Simulation summary

hydrogenated silicon-rich silicon nitride (SRN, a-SiN:H, H atomic fraction 13%) represented by Si52N56H16, reaction Si-H + NH3 → Si-NH2 + H2 of one molecule with one Si-H bond, at one 1.48 Å bond picked as typical, with the attacked Si bonded to H at 1.48, N at 1.75, N at 1.76 and Si at 2.25 Å, and the leaving H to 1 Si
functional: r2SCAN on r2SCAN+rVV10 geometries
remark: the same calculation in r2SCAN+rVV10 missed its lab check on reaction energies; the glass is a bond-switching model
reaction energy (from the free gas and the empty glass, with the by-product removed to the gas, negative if favourable): -0.07 eV

a-Nb2O5, reaction Nb-O + H2 → Nb-H + H-O of one molecule with one Nb-O bond, single 3.99 Å bond picked for low TS energy, attacked Nb 6-fold coordinated by O, leaving O 2-fold coordinated by Nb with its other bonds at 55° and 167° to this one
functional: r2SCAN on r2SCAN+rVV10 geometries
remark: the same calculation in r2SCAN+rVV10 missed its lab check on reaction energies; a learned potential made the glass; other bonds change too; the search is unsure in glasses with a metal; reducing the cations instead may be far more favourable; the attacked bond doesn't fully break; counted from a lower form of the glass
reaction energy (from the free gas and the empty glass, negative if favourable): 0.42 eV

the reaction Si(CH3)(CHCH2)* → SiCHCH2* + CH3* on Al/Cu-terminated η2-CuAl(001) (axes b < c < a)
functional: r2SCAN+rVV10//rev-vdW-DF2
remark: not checked against measurements
reaction energy (each species adsorbed separately): 0.33 eV

reaction Ir(C2H4)2(acac)* + H* → Ir(C2H4)2* + Hacac* on Ir(100), Hacac: acetylacetone (enol), acac: acetylacetonate
functional: RPBE//rev-vdW-DF2
remark: this method puts whole depositions too far uphill; a bond is so stretched that an adsorbate may be little more than its pieces
reaction energy (each species adsorbed separately): -1.18 eV

otherwise clean Si(001)-2×1 with a top layer of Ge, reaction SnH2* → SnH* + H* (decomposition of an adsorbed fragment; the group's H moves to a surface Ge atom that is two bonds from its site) bridging the two atoms of one dimer (Ge and Ge), periodic cell with a 2.36 nm² cross section
functional: r2SCAN+rVV10
remark: not checked against measurements
reaction energy: -0.49 eV

the reaction SiCl2F* → SiCl2* + F* on Si-terminated HfSi(210) (axes b < c < a)
functional: rev-vdW-DF2
remark: not checked against measurements
reaction energy (each species adsorbed separately): 0.00 eV

reaction Hf(CH3O)(MeCp)2(CH3)(NH3)* → Hf(CH3O)(MeCp)2(CH3)(NH2)* + H* on Hf/N-terminated HfN(100)
functional: rev-vdW-DF2
remark: this method puts whole depositions too far uphill
reaction energy (each species adsorbed separately): -0.23 eV

surface step Si3H8* → SiH3SiHSiH3* + H* on the Ni termination of δ-Ni2Si(100) (cell axes b < a < c) covered beforehand with 2.9 CH2CHCH2 per nm², simulation cell of 1.05 nm² in the surface plane
functional: RPBE//rev-vdW-DF2
remark: not checked against measurements; the layer rearranges into a higher form than its reference, and a lower one may exist; an adsorbate has partly split; it may split as it lands; an adsorbed state may be short-lived
reaction energy (each species adsorbed separately): -0.07 eV

decomposition of surface-bound CH3NH2 to surface-bound CH3 and NH2 on silicon-terminated Mo5Si3(110)
functional: optB88-vdW//rev-vdW-DF2
remark: not checked against measurements
reaction energy (each species adsorbed separately): -1.08 eV

bare InAs(110), etch step (*As)2(*AsH)InBr → the surface without it + InBr(g) (InBr leaving; once the site has reacted with 1 HBr), 1.57 nm² cell
functional: r2SCAN+rVV10
remark: not checked against measurements
reaction energy (to the separated products): 2.71 eV

dissociation of adsorbed SiIOCH(CH3)2 into adsorbed CH3CH(CH3)O and SiI on Si-terminated C49 TiSi2(021) (lattice parameters a < c < b)
functional: RPBE//rev-vdW-DF2
remark: not checked against measurements
reaction energy (each species adsorbed separately): -0.49 eV

H-terminated Ge(001)-(2×1) except at the reaction site, reaction GeCl3* + H* → GeCl2* + HCl(g) (elimination from an adsorbed fragment; the group's Cl leaves with the other site's H) at neighbouring atoms of two dimers in one row (Ge-GeCl3 and Ge-H), 2.56 nm² slab cell
functional: HSE06-D3(BJ)//r2SCAN+rVV10
remark: not checked against measurements
reaction energy (to the separated products, at the best site found): 1.45 eV

α-cristobalite SiO2(101) with 4.9 single Si-OH groups per nm², reaction O-Zr(NEtMe)3* + OH → O-Zr(NEtMe)2(OH)* + NEtMe (ligand's substitution by a radical; following O-H* + Zr(NEtMe)4 → O-Zr(NEtMe)3* + HNEtMe; the grafted Zr is bonded to one O and one OH of the surface), 1.63 nm² slab cell
functional: RPBE//r2SCAN+rVV10
remark: not checked against measurements
reaction energy (from the separated reactants to the separated products): -2.37 eV

reaction Al(hfac)* → Al* + hfac* on Rh(100), hfac: hexafluoroacetylacetonate
functional: RPBE//rev-vdW-DF2
remark: this method puts whole depositions too far uphill
reaction energy (each species adsorbed separately): 0.34 eV

HCOOH* → CHOH* + O* step on the (0001) facet of Ru precovered with 0.6 p-cymene per nm², 1.59 nm² cell, cymene: p-cymene
functional: rev-vdW-DF2
remark: not checked against measurements; an adsorbed state may be short-lived
reaction energy (each species adsorbed separately): -0.59 eV

hydrogen loss from adsorbed CH2CCHC(CH2)OH (CH2CCHC(CH2)OH* → CH2CCHC(CH2)O* + H*) on the Ni/Si-terminated NiSi(010) slab with bulk axes b < a < c
functional: RPBE//rev-vdW-DF2
remark: not checked against measurements
reaction energy (each species adsorbed separately): -0.48 eV

the reaction AlBr2Cl* → AlBr2* + Cl* on Al-terminated D023-ZrAl3(110)
functional: r2SCAN+rVV10//rev-vdW-DF2
remark: this method puts whole depositions too far uphill
reaction energy (each species adsorbed separately): -0.05 eV

pristine rutile GeO2(110), etch step *OH + *OH → *O + H2O(g) (H2O forming from OH and a neighbouring OH; once the site has reacted with 2 HCl), periodic slab with a lateral area of 1.07 nm²
functional: HSE06-D3(BJ)//r2SCAN+rVV10
remark: not checked against measurements; other bonds change too; sensitive to the slab's thickness; the initial surface may have a lower form
reaction energy (to the separated products, at the best site found): 2.19 eV

clean copper (111) surface, reaction NMe2* → MeN=CH2* + H* (ligand's decomposition on a metal; following HNMe2 → NMe2* + H), 0.88 nm² slab cell
functional: rev-vdW-DF2//r2SCAN+rVV10
remark: not checked against measurements
reaction energy: 0.15 eV

Si(100)-(2×1), with one I on each dimer atom, etch step (*Si)2(*SiI)SiI → the surface without it + SiI2(g) (SiI2 leaving, with its neighbour's I), 1.18 nm² cell
functional: HSE06-D3(BJ)//r2SCAN+rVV10
remark: r2SCAN+rVV10 missed its lab check on desorption; a ligand bridges two atoms, which the equation doesn't show; for the first to leave a perfect terrace; includes the strain of a crowded layer
reaction energy (to the separated products): 5.67 eV

N2H4* → NH2NH* + H* on Mo(321) precovered with 7.2 Cl/nm², simulation cell of 1.11 nm² in the surface plane
functional: optB88-vdW//rev-vdW-DF2
remark: not checked against measurements
reaction energy (each species adsorbed separately): -0.45 eV

reaction Ru(Me-amd)2* → Ru(CH3NC(CH3)NCH2)(Me-amd)* + H* on Al/Ru-terminated RuAl(110), Me-amd: N,N'-dimethylacetamidinate
functional: r2SCAN+rVV10//rev-vdW-DF2
remark: this method puts whole depositions too far uphill; the slab's lower magnetic state isn't used
reaction energy (each species adsorbed separately): -0.41 eV

AlSb (110) surface, otherwise clean, reaction H* + H* → H2(g) (recombinative desorption) at two top atoms that face each other across a trough (Al-H and Sb-H), 1.61 nm² slab cell
functional: RPBE//r2SCAN+rVV10
remark: not checked against measurements
reaction energy (to the separated products): -0.52 eV
reaction energy (to the adsorbed products, before desorption): -0.46 eV
desorption energy of the gaseous product: -0.06 eV

amorphous WO3, reaction W-O + HF → W-F + H-O of one molecule with one W-O bond, at one 1.71 Å bond picked for a low transition state, with the attacked W bonded to 5 O, and the leaving O to 1 W
functional: rev-vdW-DF2 on r2SCAN+rVV10 geometries
remark: the same calculation in r2SCAN+rVV10 missed its lab check on reaction energies; a learned potential made the glass; other bonds change too; its cells are open ones, with large voids; the search is unsure in glasses with a metal; the attacked bond doesn't fully break
reaction energy (from the free gas and the empty glass, negative if favourable): -1.23 eV

amorphous GeSe, reaction Ge-Se + CH3OH → Ge-OCH3 + H-Se of one molecule with one Ge-Se bond, lowest found in a search over such bonds
functional: r2SCAN+rVV10
remark: this method missed its lab check on reaction energies; a learned potential made the glass
reaction energy (from the free gas and the empty glass, negative if favourable): 0.41 eV

the reaction Al(C2H5)3Cl* + TiCpCl2* → Ti(C2H5)CpCl2* + Al(C2H5)2Cl* on Al-terminated Al3Ti(110)
functional: r2SCAN+rVV10//rev-vdW-DF2
remark: this method puts whole depositions too far uphill; may include the slab's own magnetism; a bond is so stretched that an adsorbate may be little more than its pieces
reaction energy (each species adsorbed separately): 0.50 eV

SiF3CH3* → CH3* + SiF3* on Si/Ti-terminated Ti5Si3(0001)
functional: rev-vdW-DF2
remark: not checked against measurements; the program warned about an electronic state
reaction energy (each species adsorbed separately): -1.00 eV

hydroxylated monoclinic ZrO2(-111) surface with a bridging OH density of 4.5 nm⁻², reaction O-Zr(C5H5)(NMe2)2* + OH → O-Zr(C5H5)(NMe2)(OH)* + NMe2 (ligand's substitution by a radical; following O-H* + ZrCp(NMe2)3 → O-Zr(C5H5)(NMe2)2* + HNMe2; the grafted Zr is bonded to two O of the surface), 1.33 nm² slab cell
functional: HSE06-D3(BJ)//r2SCAN+rVV10
remark: not checked against measurements
reaction energy (from the separated reactants to the separated products): -2.07 eV

adsorbate-free Cu2O(111), etch step F2(g) → F (on 1 Cu) + F (on 3 Cu), with the surface's Cu-Cu and Cu-Cu formed, and Cu-Cu and Cu-Cu parted (F2 breaking its F-F bond), periodic slab with a lateral area of 1.24 nm²
functional: HSE06-D3(BJ)//r2SCAN+rVV10
remark: not checked against measurements; a state is metallic, and so sensitive to the k-mesh; its electronic state is in doubt; the surface is metastable, as it has a lower form
reaction energy (from the separated reactants to the product): -4.82 eV

amorphous HfF4, ligand transfer F* + Sn(acac)2 → acac* + SnF(acac), which hands acac to a top Hf atom (originally bonded to 6 F), lateral cell area of 1.39 nm²
functional: HSE06-D3(BJ)//r2SCAN+rVV10
remark: not checked against measurements; one site of one small amorphous model
reaction energy (from the separated reactants to the separated products): -1.22 eV

the reaction Sc(Me-amd)(Cp)* → Sc(Me-amd)* + (Cp)* on Sc/Si-terminated ScSi(010) (axes c < a < b), Me-amd: N,N'-dimethylacetamidinate
functional: rev-vdW-DF2
remark: this method puts whole depositions too far uphill
reaction energy (each species adsorbed separately): 1.22 eV

surface reaction AlH(CH3)2(ads) → Al(CH3)2(ads) + H(ads) on Al/Sc-terminated Al3Sc(111) initially covered with N(CH3)2 at 4.3 per nm², simulation cell of 1.16 nm² in the surface plane
functional: rev-vdW-DF2
remark: this method puts whole depositions too far uphill
reaction energy (each species adsorbed separately): -0.15 eV